DFT results

crystal, method, remark, log10 of an upper bound on the high-pressure rate constant in s⁻¹ (200 °C), log10 of an upper bound on the high-pressure rate constant in s⁻¹ (300 °C), log10 of an upper bound on the high-pressure rate constant in s⁻¹ (400 °C)
gas-phase reaction InH2(NiPr2) → InH2 + NiPr2, a collision-limit estimate on PBE0-D3(BJ), not checked against measurements, -8.4, -3.6, -0.3